{"compound": "KZn₂(BO₃)Cl₂", "space_group": "R32, no. 155", "method": "DFT-r2SCAN", "electron mass m* in the basal (ab) plane [m0]": 0.51, "electron mass parallel to the c-axis [m0]": 0.53}
{"compound": "C₂₂H₃₀NiS₄", "space_group": "P1̄, no. 2", "method": "r2SCAN+rVV10", "electron effective mass along [010] [m0]": 2.1, "me* (22° from [100]) [m0]": 33}
{"compound": "Li₂SrUCl₈", "space_group": "Cmmm, no. 65", "method": "r2SCAN+U", "electron effective mass along [010] [m0]": 2.9}
{"compound": "Ca₅Po₄Se", "space_group": "Immm, no. 71", "method": "r2SCAN+rVV10", "electron effective mass along [010] [m0]": 0.33, "conduction-band effective mass along a [m0]": 0.41, "electron mass parallel to the c-axis [m0]": 0.55}
{"compound": "Ac2CuP2O", "space_group": "C2/m", "method": "DFT-r2SCAN", "me* (3° from [100]) [m0]": 0.22, "electron effective mass along [010] [m0]": 0.45, "me* (3° from c*) [m0]": 1.1}
{"compound": "Ba₄PNI₂", "space_group": "P2/m, no. 10", "method": "r2SCAN+rVV10", "electron effective mass along [010] [m0]": 0.36, "electron m* at 3° relative to [101] [m0]": 0.40, "electron m* at 4° relative to [101̄] [m0]": 2.0}
{"compound": "NaHg2IO6", "space_group": "R-3", "method": "DFT-r2SCAN", "electron mass m* in the basal (ab) plane [m0]": 0.30, "electron mass parallel to the c-axis [m0]": 0.37}
{"compound": "Sb₄O₅Cl₂", "space_group": "P2₁/c, no. 14", "method": "r2SCAN+rVV10", "me* (15° from [100]) [m0]": 0.98, "electron effective mass along [010] [m0]": 1.2, "me* (15° from c*) [m0]": 2.0}
{"compound": "Tl₂PrScTe₄", "space_group": "P2/m, no. 10", "method": "r2SCAN+rVV10", "conduction-band effective mass along a [m0]": 0.39, "electron effective mass along [010] [m0]": 0.62}
{"compound": "K₄CuAgAs₂", "space_group": "C2/m, no. 12", "method": "r2SCAN+rVV10", "electron effective mass in a direction tilted 5 degrees from the c axis [m0]": 0.21, "electron effective mass along [010] [m0]": 0.74, "conduction-band effective mass 5° off the bc-plane normal [m0]": 1.1}
{"compound": "Rb₂PuI₂Br₄", "space_group": "C2/m, no. 12", "method": "r2SCAN+rVV10", "me* (21° from c*) [m0]": 5.8, "electron effective mass along [010] [m0]": 17}
{"compound": "Ba₂Cu₂Te₂S", "space_group": "C2/m, no. 12", "method": "r2SCAN+rVV10", "electron effective mass along [010] [m0]": 0.31, "electron effective mass in a direction tilted 4 degrees from the c axis [m0]": 0.50, "conduction-band effective mass 4° off the bc-plane normal [m0]": 2.5}
{"compound": "Tl₃RuCl₇", "space_group": "Cm, no. 8", "method": "r2SCAN+rVV10", "electron effective mass along [010] [m0]": 5.8, "conduction-band effective mass along a [m0]": 7.3}
{"compound": "Ba₂NpSe₂S₂", "space_group": "I4/mmm, no. 139", "method": "r2SCAN+rVV10", "electron mass m* in the basal (ab) plane [m0]": 2.1, "electron mass parallel to the c-axis [m0]": 7.3}
{"compound": "Mo4O11", "space_group": "Cc", "method": "r2SCAN+U", "me* (2° from [100]) [m0]": 1.1, "electron effective mass along [010] [m0]": 1.7, "me* (2° from c*) [m0]": 12}
{"compound": "SmYS₂Cl₂", "space_group": "Pmm2, no. 25", "method": "r2SCAN+rVV10", "conduction-band effective mass along a [m0]": 0.73, "electron mass parallel to the c-axis [m0]": 0.89, "electron effective mass along [010] [m0]": 1.6}
{"compound": "Cs₂PdCl₂F₄", "space_group": "I4/mmm, no. 139", "method": "DFT-r2SCAN", "electron mass m* in the basal (ab) plane [m0]": 4.2, "electron mass parallel to the c-axis [m0]": 0.38}
{"compound": "rubidium triborate", "space_group": "P2₁2₁2₁, no. 19", "method": "DFT-r2SCAN", "electron mass parallel to the c-axis [m0]": 0.54, "conduction-band effective mass along a [m0]": 0.57, "electron effective mass along [010] [m0]": 0.62}
{"compound": "HfGe₂O₆", "space_group": "C2/c, no. 15", "method": "DFT-r2SCAN", "me* (20° from c*) [m0]": 0.44, "me* (20° from [100]) [m0]": 0.50, "electron effective mass along [010] [m0]": 0.90}
{"compound": "Rb2SrCl6", "space_group": "C2/m", "method": "r2SCAN+rVV10", "me* (10° from c*) [m0]": 38}
{"compound": "NaSbTe₂", "space_group": "R3̄m, no. 166", "method": "r2SCAN+rVV10", "electron mass m* in the basal (ab) plane [m0]": 0.13, "electron mass parallel to the c-axis [m0]": 0.86}
{"compound": "CuZnBr₃", "space_group": "C2/m, no. 12", "method": "r2SCAN+rVV10", "electron effective mass along [010] [m0]": 0.27, "electron m* at 5° relative to [101] [m0]": 0.32, "electron m* at 17° relative to [101̄] [m0]": 0.40}
{"compound": "C₁₀H₇F₂N₃O", "space_group": "P1̄, no. 2", "method": "r2SCAN+rVV10", "conduction-band effective mass 16° off the bc-plane normal [m0]": 39}
{"compound": "LiCo(SeO4)2", "space_group": "C2/m", "method": "r2SCAN+U", "conduction-band effective mass along a [m0]": 4.3, "electron effective mass along [010] [m0]": 7.9}
{"compound": "Tb₇RhI₁₂", "space_group": "R3̄, no. 148", "method": "r2SCAN+rVV10", "electron mass m* in the basal (ab) plane [m0]": 4.1, "electron mass parallel to the c-axis [m0]": 1.4}
{"compound": "Na₂Ag₂ThS₄", "space_group": "C2/m, no. 12", "method": "DFT-r2SCAN", "electron effective mass along [010] [m0]": 0.33, "conduction-band effective mass along a [m0]": 0.35, "effective electron mass along c* [m0]": 0.56}
{"compound": "C₂₈H₂₆N₄O₄", "space_group": "P1̄, no. 2", "method": "r2SCAN+rVV10", "conduction-band effective mass along a [m0]": 2.1}
{"compound": "K₂SrNpS₄", "space_group": "P2/m, no. 10", "method": "r2SCAN+rVV10", "electron effective mass along [010] [m0]": 4.9, "me* (3° from [100]) [m0]": 11}
{"compound": "(NH₄)₂MoO₄", "space_group": "C2/m, no. 12", "method": "r2SCAN+rVV10", "electron effective mass along [010] [m0]": 3.5, "me* (7° from [100]) [m0]": 3.6, "me* (7° from c*) [m0]": 7.8}
{"compound": "Fe₉Al₁₅O₃₂", "space_group": "C2, no. 5", "method": "r2SCAN+U", "electron effective mass along [010] [m0]": 40}
{"compound": "Li3MnFeO6", "space_group": "C2", "method": "r2SCAN+U", "electron m* at 4° relative to [101̄] [m0]": 2.5, "electron m* at 6° relative to [101] [m0]": 3.3, "electron effective mass along [010] [m0]": 6.3}
{"compound": "CsAg₃SeS", "space_group": "P3m1, no. 156", "method": "r2SCAN+rVV10", "electron mass m* in the basal (ab) plane [m0]": 0.53, "electron mass parallel to the c-axis [m0]": 0.64}